Computed values

Task: estimate the r2SCAN result for Ta2Fe3Al (P63/mmc).
Answer: net magnetic moment 0.00 μB/atom

Q: What does r2SCAN+U give for Ni3O4 (C2/m)?
A: The net magnetic moment is 0.29 μB/atom.

Q: What does r2SCAN give for La3Cu2Sn2 (Immm)?
A: The net magnetic moment is 0.11 μB/atom.

Task: estimate the r2SCAN+U result for MgFeV(P2O7)2 (P1).
Answer: net magnetic moment 0.00 μB/atom

Q: What does r2SCAN+U give for BaYb2CoO5 (Pnma)?
A: The net magnetic moment is 0.33 μB/atom.

Q: What does r2SCAN give for Li2Mg3PaSe6 (C2/m)?
A: The net magnetic moment is 0.00 μB/atom.

Q: What does r2SCAN+rVV10 give for Rb3PuSb2Te6 (C2/m)?
A: The net magnetic moment is 0.00 μB/atom.

Task: estimate the r2SCAN result for Li3CeU2Se6 (C2/m).
Answer: net magnetic moment 0.00 μB/atom

Task: estimate the r2SCAN result for Pd12PtAu3 (P4/mmm).
Answer: net magnetic moment 0.27 μB/atom

Q: What does r2SCAN+U give for Ba3Fe2RuO9 (P63mc)?
A: The net magnetic moment is 0.00 μB/atom.

Task: estimate the r2SCAN result for K2BaPuO6 (P21/c).
Answer: net magnetic moment 0.00 μB/atom

Q: What does r2SCAN give for WIr2Al8 (Immm)?
A: The net magnetic moment is 0.00 μB/atom.